## Na3Ag3Bi2 in R-3m, (0001) surface
r²SCAN+rVV10 results
E_vac − E_CBM with the slab's XC functional: 3.20 eV
ionization energy calculated with the slab's functional: 3.56 eV